DFT results

HSE06 hybrid DFT run on Si vacancy near the SiO₂ interface on both polar faces of 4H-SiC (model 4), 6.4 Å into the 4H-SiC from interface 2, the C face, (000-1), of 4H-SiC against SiO2, at a site bonded to 4 C (remark: one site in one model; this method missed its lab check) finished: disproportionation energy U_eff for 2 D^q → D^(q+1) + D^(q−1), q = -2 = 0.36 eV, disproportionation energy U_eff for 2 D^q → D^(q+1) + D^(q−1), q = -3 = 0.46 eV